gaseous [Ti(NMe2)4]2 by PBE0-D3(BJ) → Ti-N distance (centre to ligand) 1.900 Å, intrinsic atomic orbital charge on the central Ti 1.32 e, Bader charge on the central Ti 2.12 e, distance between the two central atoms 5.747 Å